DFT results

r2SCAN+rVV10 predicts that a shorted capacitor with a tetragonal PbTiO3 (001) ferroelectric layer (P4mm) on SrRuO3(001) and under SrMoO3(001), each electrode SrO-terminated at the film (17 cation planes thick, ending in TiO2, cubic perovskite SrRuO3 and cubic perovskite SrMoO3 strained to fit the film, abrupt single-domain model, polarized away from the top interface, reached by spontaneous reversal from the opposite polarity) (remark: not checked against measurements) has an out-of-plane strain at the film center relative to bulk with the same in-plane lattice parameters of -2.7 % and a mean bulk cation–anion polar displacement along the out-of-plane direction of 0.41 Å. r2SCAN+rVV10 predicts that a polar tetragonal (P4mm) PbTiO3(001) slab between the (001) faces of two short-circuited platinum electrodes (17 cation planes, TiO2-terminated, fcc Pt strained to the film, abrupt single-domain model, Al in place of all the outermost cations at the top interface, polarized toward the top interface) (remark: not checked against measurements) has an out-of-plane strain at the film center relative to bulk with the same in-plane lattice parameters of -1.5 % and a mean bulk cation–anion polar displacement along the out-of-plane direction of 0.41 Å. r2SCAN+rVV10 gives a short-circuited capacitor of tetragonal P4mm PbTiO3 (001) between a SrO-terminated SrRuO3(001) bottom electrode and a Pd(001) top electrode (17 cation planes thick, ending in TiO2, cubic perovskite SrRuO3 and fcc Pd strained to fit the film, abrupt single-domain model, polarized toward the top interface) (remark: not checked against measurements) an out-of-plane strain at the film center relative to bulk with the same in-plane lattice parameters of -4.2 % and a mean bulk cation–anion polar displacement along the out-of-plane direction of 0.41 Å.